First-principles data

An ordered alloy with vanadium at a site fraction x = 1/16 on the tungsten sublattice of W (space group Im-3m) (charge-neutral W15V cell with Pm-3m symmetry) was studied in DFT-r2SCAN (remark: good to about 1 Å³), where its volume difference from the pure host crystal per vanadium atom equals -2.6 Å^3.